DFT results

| Formula | Space group | Case | Theory | Calculated Eg [eV] |
|---|---|---|---|---|
| HfTaMo2Ge2 | P4mm | - | HSE06 | 0.00 |
| Li2CuSbS4 | Pc | +2% biaxial (001) strain at constant perpendicular cell length | HSE06 | 2.06 |
| Ti2TaVN2 | P4mm | (100) in-plane biaxial strain of -1.5% | HSE06 | 0.00 |
| K3Zn2F7 | I4/mmm | - | HSE06 | 6.47 |
| MgCoNi3O8 | R-3m | (11-20) in-plane biaxial strain of +3% | HISS | 0.00 |
| LiLuS2 | R-3m | - | HSE06 | 2.97 |
| Ba2TiBiSe6 | R-3 | - | r²SCAN-L | 0.00 |
| CaSbO3 | C2/m | - | HSE06 | 2.17 |
| CaAl2As2 | R-3m | +3.6% shear strain between [1-100] and [11-20] | PBEsol | 0.00 |
| Ba2LaNbO6 | C2/m | +3% uniaxial strain along [010] | TM | 3.17 |
| Pt2Al3 | P63/mmc | external pressure of 9 GPa | r²SCAN-L | 0.00 |
| ZrIrGa5 | P4/mmm | (001) in-plane biaxial strain of +2% | r2SCAN | 0.00 |
| BeCu2ZrS4 | I-42m | - | B3LYP | 2.59 |
| Y2Pd2Co | Immm | external pressure of 15 GPa | LDA | 0.00 |
| D022 vanadium trialuminide | I4/mmm | (110) in-plane biaxial strain of +2% | PBEsol | 0.00 |
| Fe2AgSe2 | I4/mmm | in the unit cell of Fe2TlSe2 | HSE06 | 0.00 |